First-principles data

crystal & space group & functional & energy above hull [meV/atom] & cohesive energy [eV/atom] & density [g/cm³] \\
\hline
ScCuAs2O7 & C2 & r²SCAN & 60 & 4.84 & 4.43 \\